Q: What does DFT (PBEsol) give for copper replacing zinc in Be3ZnO3Se (Pm, monoclinic) (1 in every 4 substituted)?
A: The ΔE_sub is 0.7 eV.

Task: estimate the DFT-LDA result for MnWCoNi intermetallic (Fmmm, orthorhombic).
Answer: mean W–neighbor distance (12 nearest neighbors) 2.541 Å

Task: estimate the r2SCAN meta-GGA result for the (11-20) facet of Ga2S3 (gallium sulfide) (R-3, rhombohedral) (film thickness 12.4 Å) (remark: doubtful: the cells may differ in a second way, such as a distortion that only some of them made, so their differences needn't come from the stated change).
Answer: surface energy σ -0.2 J m-2

Q: What does DFT (PBEsol) give for a (110) film of LiI (lithium iodide) (thickness ≈ 11 Å, H substituted for the outermost I)?
A: The electron affinity (EA) is 1.3 eV.

Q: What does PBE+D3 give for the (100) surface of α-cristobalite SiO2 (P41212) (5.1 Å film)?
A: The electron affinity (EA) is 3.0 eV.
Measurements on SiO2 (amorphous) find an electron affinity of 0.9 eV (300 K, approximate).

Task: estimate the PET-OMAD-S (machine-learned potential) result for the (11-20) facet of In2Ga2AlAs5 (indium gallium aluminum arsenide) (R3m, rhombohedral) (film thickness 6.3 Å).
Answer: surface energy σ 0.6 J m-2

Task: estimate the PBE+D3(BJ) result for a sheet of PdTiMoSe6 (palladium titanium molybdenum selenide) (Cm, monoclinic) (layer count 1).
Answer: ΔHf -0.5 eV atom⁻¹

Q: What does DFT-LDA give for Sn2Mo2Se7S (Pm)?
A: The density of states N(E) averaged over approximately EF ± 0.4 eV is 0.408 states/eV per atom.

Q: What does DFT (PBEsol) give for a (001) film of Ru2Al3 intermetallic (thickness ≈ 14 Å, Ti substituted for the outermost Al)?
A: The average distance from each atom to its closest neighbor is 2.535 Å, the distance between the outermost atomic planes is 12.80 Å and the distance from a substituent to the closest unsubstituted atom of the slab is 2.508 Å.

Task: estimate the DFT-LDA result for a neutral sulfur antisite on the selenium site in W4S7Se (P3m1, trigonal) (relative to the pure elements, supercell of 48 atoms) (remark: doubtful: it includes the strain energy of another functional's geometry).
Answer: formation enthalpy -0.7 eV

Q: What does DFT-LDA give for a sheet of HfSn2Se6 (hafnium tin selenide) (C2/m, monoclinic) (layer count 2)?
A: The ionisation energy is 6.0 eV.

Task: estimate the DFT (PBEsol) result for InGaAl2SbAs3 (Pm).
Answer: K0 60 GPa

Task: estimate the DFT (PBEsol) result for a (111) film of Au (thickness ≈ 12 Å, Ag substituted for the outermost Au).
Answer: work function 4.7 eV

Q: What does DFT (PBEsol) give for the (1 1 0) facet of zincblende FeN (F-43m, cubic) (film thickness 4.4 Å) (remark: doubtful)?
A: The average distance from each atom to its closest neighbor is 1.752 Å, the distance between the top and bottom atomic planes of the slab is 3.053 Å and the min. internuclear distance is 1.731 Å.

Q: What does DFT (PBEsol) give for B4SbAs3 (P-43m, cubic)?
A: The Hill-averaged shear modulus GH is 113.5 GPa, the polycrystalline Young's modulus (Hill) is 263.3 GPa, the enthalpy of mixing ΔH_mix from the F-43m end members BSb and BAs is 48.17 meV per atom, the isotropic Poisson ratio (VRH) is 0.161, the Vickers hardness (empirical model) is 17.13 GPa and the vL (polycrystal) is 7.131 km s⁻¹.

Q: What does WC give for a neutral lanthanum antisite on the cadmium site in CaLaCd2 intermetallic (Fm-3m, cubic) (simulation box of 32 atoms)?
A: The density of states N(E) averaged over approximately EF ± 0.4 eV is 0.841 states/eV per atom.